Simulation summary

1. clean InN(0001)-2×2 with In adatoms, reaction SiH2Cl2(g) → SiH2Cl* + Cl* (dissociative adsorption; SiH2Cl goes to the In adatom and Cl to the In rest atom) at an adatom and the nearest rest atom (bare In and bare In), 1.30 nm² cell: r²SCAN+rVV10 d(Si–In) at the TS (bond formed) 3.04 Å, d(Cl–In) at the TS (bond formed) 2.78 Å, d(Si–Cl) at the TS (bond cleaved) 2.16 Å, lower bound on the magnitude of the imaginary frequency at the transition state 139 cm⁻¹